First-principles data

amorphous Cu64Zr36 was studied in DFT (r2SCAN) (remark: a learned potential made the glass), where its density equals 7.772 g/cm³, its mean coordination equals 12.0, its mean bond length equals 2.793 Å and its formation energy equals -0.0707 eV/atom. Within r2SCAN with HSE06's shift, amorphous Ge15Si24Sb10S51 (at.%) (remark: a learned potential made the glass) is found to have a refractive index at 1550 nm of 2.561. Within DFT (r2SCAN), amorphous In40Sn37Zn23 oxide (remark: a learned potential made the glass) is found to have a static dielectric constant of 15.6. amorphous Si75K25 oxide was studied in r2SCAN+rVV10 (remark: a learned potential made the glass), where its density equals 2.192 g/cm³, its Young's modulus equals 39.7 GPa, its mean coordination of the cations equals 4.56, its mean bond length equals 2.040 Å and its formation energy equals -2.86 eV/atom. amorphous Si46Y34Al20 oxide was studied in DFT (r2SCAN) (remark: a learned potential made the glass), where its formation energy equals -3.261 eV/atom. amorphous Ta2O5–Al2O3–HfO2 (43 mol% Ta2O5, 32.5 mol% Al2O3, 24.6 mol% HfO2) was studied in r2SCAN+rVV10 (remark: a learned potential made the glass), where its density equals 6.749 g/cm³, its Young's modulus equals 108 GPa, its mean coordination of the cations equals 5.35, its mean bond length equals 1.938 Å and its formation energy equals -3.17 eV/atom. Within r2SCAN with HSE06's shift, amorphous ZrO2–Ta2O5–BaO (71.1 mol% ZrO2, 20.5 mol% Ta2O5, 8.4 mol% BaO) (remark: a learned potential made the glass) is found to have a theoretical Tauc gap of 4.96 eV and a refractive index at 633 nm of 2.123. Within r2SCAN+rVV10, amorphous Sb16Te84 (at.%) (remark: a learned potential made the glass) is found to have a density of 5.833 g/cm³, a Young's modulus of 21.4 GPa, a mean coordination of 2.48, a mean bond length of 2.892 Å and a formation energy of 0.0751 eV/atom.